{"formula": "equilibrium [As(C6H4O2)(OH)4]⁻ + C6H6O2 ⇌ [As(C6H4O2)2(OH)2]⁻ + 2 H2O in aqueous solution", "case": "ligand, in any protonation state: catecholate", "xc": "ωB97M-V/SMD//B3LYP-D4 with 12 explicit outer waters", "remark": "not checked against measurements, and ωB97M-V/SMD's mean absolute error on binding constants is 2.5 log units", "log10 equilibrium constant (25 °C)": 4.9, "standard Gibbs free energy change for the reaction at 25 °C [kJ/mol]": -27.7}
{"formula": "reaction of [TiO(OH)4]²⁻ with C9H7NO in water to give [TiO(C9H6NO)(OH)3]²⁻ and H2O", "case": "ligand, in any protonation state: 8-hydroxyquinolinate", "xc": "PBE0-D3(BJ)/SMD//B3LYP-D4 with 12 explicit outer waters", "remark": "not checked against measurements, and ωB97M-V/SMD's mean absolute error on binding constants is 2.5 log units", "log10 equilibrium constant (25 °C)": 7.6}